Calculated properties

DFT-r2SCAN predicts that Be on Ru's site at the coherent twin boundary on (10-11) in Ru (P63/mmc) (remark: not checked against measurements) has an E$_{seg}$ at the tighter in-plane site of the fault, negative for binding of -0.732 eV.
TASK predicts that near-interfacial interstitial H in a stack of nitrided SiO$_2$ on the polar faces of 4H-SiC (3.5 Å inside amorphous SiO$_2$ from interface 1 between nitrided SiO$_2$ and the (0001) Si face of 4H-SiC, coordinated by 1 O (q = +1) or 1 Si (q = -1)) (remark: one site in one model; a metastable level in HSE06; the same calculation in HSE06 missed its lab check) has a thermodynamic transition level ε(0/-1) relative to the 4H-SiC valence band maximum of 1.26 eV.
HSE06-D3(BJ)//r²SCAN+rVV10 predicts that the reaction SiHCl3(g) → SiHCl2* + Cl* (dissociative adsorption; SiHCl2 goes to the Ge atom and Cl to the Si atom) at neighbouring atoms of two dimers in one row (bare Si and bare Ge) on H/Si(001)-(2×1), H-covered everywhere but the reaction site (A = 2.36 nm² per surface cell) (remark: r2SCAN+rVV10 missed its lab check on barriers) has an activation energy from the adsorbed state of 0.24 eV, an E$_{TS}$ relative to separated reactants of -0.35 eV, a barrier for the reverse reaction of 2.20 eV and a ΔE‡_overall, largest rise from any state to a subsequent one of 0.24 eV.
HSE06 on r²SCAN geometries gives a Zn atom (with a share of the trapped electrons; neighbours O at 1.92, 1.94 and 2.02 Å; nearest metal In at 2.64 Å; 1.94 Å from the defect) at an O vacancy holding one H (charge -1; as H on metal; the missing O was bonded to 1 In, 1 Ga and 1 Zn; nearest metals In at 1.5 Å, Ga at 1.7 Å, Zn at 1.9 Å, Zn at 3.4 Å and Zn at 3.4 Å) in amorphous InGaZnO4 of low density (5.24 g/cm³) (remark: such values missed their lab check; a learned potential made the glass; metals trap two of the electrons, and in HSE06 such forms are almost never as stable as charge +1) a ⁶⁷Zn quadrupole coupling C_Q (eQV_zz/h) of 15.6 MHz and a quadrupolar asymmetry parameter η$_Q$ of 0.72.
BEEF-vdW on rev-vdW-DF2 geometries gives an ordered monolayer of the sulfonic acid C12H26O3S (R-SO3H → RSO3* + H*, R = dodecyl, H* on a surface anion) on unmodified Cu$_2$O (111) surface (3.23 molecules/nm², 1 per cell) (remark: not checked against measurements; a non-stoichiometric surface may be more stable; includes a rearrangement of the surface) an energy change per molecule on reaction of the gas with the uncoated surface (negative if energy is released) of -2.76 eV.
PBE0-D3(BJ) on r²SCAN+rVV10 geometries gives the reaction Al-O + H2O → Al-OH + H-O of one molecule with one Al-O bond in amorphous-phase Al$_3$O$_3$N (one site selected as typical, initial bond length 1.72 Å, attacked Al linked to 3 O and 1 N, leaving-group O to 3 Al at 109° and 144° to the bond being broken) (remark: a learned potential made the glass; the attacked bond doesn't fully break) a calculated HOMO–LUMO gap of the transition-state cell at Γ of 5.48 eV and a calculated E$_g$(Γ) of the product cell of 5.46 eV.
r²SCAN+rVV10 predicts that the band of the rock of SiH3 bonded to Si (2 modes per cell) at the reacting site after the step Si2H6(g) → Si2H5* + H* (at the two atoms of one dimer (bare Si and bare Ge)) on Si(001)-(2×1) slab with the remaining surface sites passivated by hydrogen (in-plane cell area of 2.4 nm²) (remark: the product may have lower forms) has a harmonic wave number of the lowest-energy mode in the band of 503 cm⁻¹, an upper end of the band's harmonic frequency range of 515 cm⁻¹, a vibrational wavenumber (harmonic, probing field normal to the surface) of 512 cm⁻¹ and a ν̃_harm for in-plane polarised light of 505 cm⁻¹.
r²SCAN ΔSCF on r²SCAN+rVV10 geometries predicts that an F atom (in FN; bonded to N) of reacted NF3 (split into FN (on O) and 2 × F (on Hf)) on monoclinic HfO$_2$(-111) hydroxylated to 2.3 bridged and 2.3 terminal OH groups/nm² (at a coverage of 0.76/nm²) (remark: not checked against measurements; other products may be lower; less sure, as electrons probably drifted into a level that the hole pulls down) has a F 1s BE shift (reference: F attached to N in NF$_3$ vapor) of -4.08 eV and a F 1s BE shift due to final-state effects, referenced to F bound to N in NF$_3$ vapor of -2.54 eV.